AuLi2Pd (Fm-3m) / DFT (r2SCAN) / density: 9.70 g/cm³ / energy above competing phases: 11 meV/atom / cohesive energy: 3.16 eV/atom / states at Fermi level: 0.22 per eV per atom
BaCd2Li3P3 (R3m) / DFT (r2SCAN) / density: 4.26 g/cm³ / energy above competing phases: 5 meV/atom / cohesive energy: 2.89 eV/atom
MoO3·H2O (P21) / DFT (PBEsol) / density: 3.65 g/cm³ [experimental value: H2MoO4 (phase not stated): density = 3.112 g/cm³]
KO3RbSi (P21) / DFT (PBEsol) / density: 3.35 g/cm³